Compound; Space group; Case; Functional; Result
AgSrAs; P63/mmc; -; DD-RSH-CAM with spin-orbit coupling; computed band gap 0.34 eV
Au3Sn4SiP6; I-42m; -; r2SCAN+rVV10; volume 21.4 Å³ per atom
InCdAgS3; Cm; -; r2SCAN+rVV10; "density 4.86 g/cm³; energy above competing phases 20 meV/atom; cohesive energy 3.34 eV/atom"
Ti4Ta2C5; C2/m; -; r²SCAN; "density 8.09 g/cm³; energy above competing phases -25 meV/atom; cohesive energy 7.57 eV/atom; states at Fermi level 0.32 per eV per atom"
Ni2SrP2 (001) surface; I4/mmm; spin-paired calculation; r²SCAN; work function 1.49 eV
Po2Te3; R-3m; -; r2SCAN+rVV10; "plasma frequency along a 10.66 eV; plasma frequency along b 10.66 eV; plasma frequency along c 9.97 eV; highest plasma frequency of any direction 10.66 eV"
ScTaO4; I-4m2; -; HSE06; computed least direct gap 4.56 eV
AlMgBi2La2Sr5O9; Cmmm; -; r²SCAN; "shear modulus 35 GPa; Young's modulus 88 GPa"